Computed values

a single P adatom on Ru(10-10) was studied in PBEsol, where its distance to the closest Ru atom at the energetically most favorable site equals 2.35 Å, its adsorption height at the most stable site, measured from the clean surface's topmost atom equals 1.23 Å, its Bader charge at the lowest-energy site equals -0.19 e and its abs(μ_spin) on the adatom (Hirshfeld, lowest site) equals 0.00 μB.